Computed values

Ca2Sb3AsP2 (space group P1), on the lattice of Ba2Sb3AsP2 | HSE (remark: doubtful: the result may have an error that comes from the set-up or the analysis) | average Ca-site bond length (first coordination sphere): 3.690 Å
Ca6As3P (space group Cm) | GGA-PBEsol | average Ca-site bond length (first coordination sphere): 3.274 Å